Calculated properties

## SiO₂(101) (α-cristobalite, 4.9 single silanols/nm²), band of the bend of OH bonded to Si (4 modes per cell) at the reacting site after the step O-H* + SiMe3Cl → O-SiMe2Cl* + CH4, supercell cross-section 1.6 nm²
DFT (PBEsol) results
remark: such values missed their lab check in r2SCAN+rVV10; the product may have lower forms
intensity-weighted harmonic frequency ΣI_iω_i/ΣI_i: 895 cm⁻¹